Calculated properties

Q: What does LAK on r²SCAN geometries give for an In atom (neighbours O at 2.03, 2.11, 2.21 and 2.62 Å; nearest metal Ga at 3.37 Å; 1.85 Å from the defect) with the most spin in its sphere at an O vacancy (charge +1; the missing O was bonded to 2 In and 1 Ga; nearest metals In at 1.8 Å, In at 2.1 Å, Ga at 2.3 Å, In at 3.0 Å and Ga at 3.4 Å) in amorphous In-Ga-Zn oxide (In:Ga:Zn = 3:2:1) (remark: a learned potential made the glass; it may ionize in a larger cell; this form is never the stable one in HSE06)?
A: The local s spin magnetization inside the PAW sphere is 0.154 electrons, the l = 1 projected spin population in the atom's PAW augmentation sphere is 0.096 electrons and the on-site d spin population (PAW sphere) is -0.003 electrons.

Q: What does LAK on r²SCAN geometries give for an In atom (neighbours O at 2.04, 2.04, 2.05 and 2.06 Å; H at 2.10 Å; nearest metal Zn at 3.10 Å; 2.1 Å from the defect) at interstitial H (charge 0; as H on metal; nearest metals Zn at 1.7 Å, In at 2.1 Å, In at 3.0 Å, In at 3.1 Å and In at 3.2 Å) in a-In-Zn-O (cation ratio In:Zn = 5:1) (remark: a learned potential made the glass; the structure isn't a minimum in HSE06; this form is never the stable one in HSE06)?
A: The local s spin magnetization inside the PAW sphere is -0.007 electrons, the l = 1 projected spin population in the atom's PAW augmentation sphere is -0.007 electrons and the on-site d spin population (PAW sphere) is 0.007 electrons.